PBE+D3(BJ) predicts that SiAsCl (Ima2) (at p = 1 GPa) has a unit-cell parameter a of 5.679 Å, a b lattice parameter of 9.219 Å, a lattice parameter c of 5.703 Å, a density of 3.080 g/cc and an average nearest-neighbor distance ⟨dNN⟩ of 2.292 Å.